Computed values

formula & space group & case & theory & remark & result \\
\hline
hydroxylated monoclinic HfO$_2$(-111) surface (2.3 terminal OH/nm², 2.3 bridging OH/nm²) & - & C atom (bonded to 3 H and C) of intact adsorbed HexSH, coverage 0.76 per nm² & r2SCAN on r2SCAN+rVV10 geometries & - & Bader atomic charge q(C) in the electronic ground state 0.05 e; Bader charge on C in the core-hole state, including the charge of the hole -1.12 e; Bader electrons gained by the adsorbate upon core-hole creation (overestimates the charge transfer) 0.08 \\
TiSi2 & Cmcm & off-center F on Si's site, the 4c Si site whose nearest neighbor is Si at 2.51 Å & RPBE + defect scattering theory & not checked against measurements & average residual resistivity per at.% over crystal directions, dilute limit 58.6 μΩ cm per at.% \\
Zr(NMe2)4 adsorbed on amorphous Si3N4 with 4.3 NH2 and 4.3 NH per nm² & - & coverage 0.86 per nm², intact & r2SCAN+rVV10 & partly dissociated, with a bond stretched by over 18%; one small patch, and a learned potential made the glass; the surface is metastable, as it has a lower form; a bond of the surface opens & deformation energy of the surface 2.75 eV; molecular deformation energy on adsorption 1.45 eV; interaction energy (E$_{int}$) of the distorted fragments, adsorbate and surface -5.94 eV; non-local van der Waals contribution to the adsorption energy -0.82 eV \\
zinc-blende AlAs & - & Hf$_{\mathrm{Al}}$ defect, charge +1, no free-carrier scattering, 1e20 defects/cm³ & PBEsol (partly with r2SCAN force constants) + T-matrix and Boltzmann transport & the same calculation in r2SCAN missed its lab check on dopants that give free carriers; the defect's scattering is probably a little low & average inverse relaxation time for phonon-defect scattering at 0.5 THz 0.15 ns⁻¹; average inverse relaxation time for phonon-defect scattering at 1 THz 4.5 ns⁻¹; average inverse relaxation time for phonon-defect scattering at 1.5 THz 180 ns⁻¹; average inverse relaxation time for phonon-defect scattering at 2 THz 100 ns⁻¹; average inverse relaxation time for phonon-defect scattering at 3 THz 67 ns⁻¹; average inverse relaxation time for phonon-defect scattering at 4 THz 52 ns⁻¹ \\
AB-type thermal ALD of IrSi (A = Ir(CH$_2$CHCH$_2$)$_3$, B = SiH$_2$Cl$_2$) on Si-terminated IrSi(011) (cell axes b < a < c) & - & doses: 10 Pa for 2 s then 100 Pa for 10 s, with 5 s purges & a mean-field microkinetic model on RPBE//rev-vdW-DF2 (worse than guessing on published processes) & this model missed its lab check; growth from the precursor alone may be false; the model has no sink for the precursor's carbon, so any that stays limits growth; no growth of IrSi; that may be false, as this functional puts deposition too far uphill & net Ir growth per cycle at 100 °C 0.00 atoms/nm²; net Si growth per cycle at 100 °C 0.00 atoms/nm²; net Ir growth per cycle at 200 °C 0.00 atoms/nm²; net Si growth per cycle at 200 °C 0.00 atoms/nm² \\
Mo(110)-(2×1)-O (θ = 1/2, 3-fold hollow sites) & - & Hf atom (bonded to 4 Cl, and to 2 O of the surface) of intact adsorbed HfCl4, coverage 0.89 per nm² & RPBE ΔSCF on r2SCAN+rVV10 geometries & not checked against measurements; at best metastable, as a reacted form is lower; less sure for a transition metal in a compound & Hf 4f7/2 CLS relative to Hf coordinated to 4 Cl in an isolated HfCl$_4$ molecule, with the pre-adsorption surface work function added -2.50 eV \\
Hf$_{0.5}$Zr$_{0.5}$O$_2$:Ga (Pca2₁, 6.25% cation-site substitution, 1.56% of O sites vacant for charge balance) & - & (001) film at -2% biaxial strain, one quasi-random Hf15Zr15Ga2O63 cell, uniform polarization reversal through the tetragonal structure & r2SCAN+rVV10 & - & volume per cation at the transition state 32.47 Å³; calculated E$_g$ (at the transition state) 4.10 eV \\
a 4-atom Ti cluster on bare GaN(10-10) & - & unreacted with the surface & rev-vdW-DF2 & the same calculation in r2SCAN+rVV10 missed its lab check; a much lower form may have been missed; rests on an intact structure that is metastable against reacting with the surface; the flat form isn't level & energy of the heaped or upright form less the flat-lying form 2.13 eV \\